Simulation summary

(11-20) rhombohedral LaFe2Si surface (space group R3m), 5.9 Å thick film | HSE12s | DOS near EF (about ±0.2 eV): 0.463 states/eV per atom | spin polarisation near the Fermi level: 2.08 % | maximum spin magnetic moment on a single atom: 3.109 μ_B
monoclinic InAuNiSn (space group C2/m) | r²SCAN | DOS near EF (about ±0.2 eV): 0.457 states/eV per atom
InBiS2, (100) slab, ~12 Å thick, indexed on the ordered crystal's axes, outermost S replaced by Te | PBEsol | DOS near EF (about ±0.2 eV): 0.159 states/eV per atom
monoclinic Hf2TaSe6 (space group C2/m) | LDA | DOS near EF (about ±0.2 eV): 0.328 states/eV per atom